Simulation summary

| Crystal | System | Functional | Remark | Si 2p3/2 BE (vs. E$_{vac}$ of the adsorbate-free surface, one-point calibration to experiment) [eV] | ΔBE(Si 2p3/2) vs. the substrate peak [eV] |
|---|---|---|---|---|---|
| bare β-Si3N4(10-10) | surface Si atom (bonded to 3 N, and to P of the adsorbate; 0.2 Å above the adsorbate-free surface's top heavy atom) beside intact adsorbed PH3, coverage 0.76 per nm² | HSE06 ΔSCF on r2SCAN+rVV10 geometries | its lab check passed, but had no case like this | 108.15 | 0.71 |